Within transition-state theory on optB88-vdW//r²SCAN+rVV10, the reaction Mo(cht)(CO)3 → Mo(cht)(CO)2* + CO (Mo(cht)(CO)3 = tricarbonyl(cycloheptatriene)molybdenum) at a full inhibitor layer of bis(dimethylamino)dimethylsilane (bound by SiMe2(NMe2)2 + H* → SiC4H12N* + C2H7N; 2.1 per nm²), less one molecule per cell, on amorphous SiO2 surface with an OH density of 4.1 nm⁻² (cell footprint 1.45 nm², gas pressure set to 10 Pa) (remark: not checked against measurements; a lower path may exist; an unconfirmed saddle; one patch of a glass that a learned potential made; the reference layer relaxed to a lower form; the slab has a lower form; with estimated vibrations) is found to have an Arrhenius activation energy at 250 °C, relative to the adsorbed state of 1.75 eV, a common logarithm of the forward reaction rate coefficient (per second, from the adsorbed state) at 250 °C of -4.0, a log10 of the back-reaction rate constant in s⁻¹ at 250 °C of 9.8 and a base-10 logarithm of the reactive sticking coefficient, 250 °C of -14.0.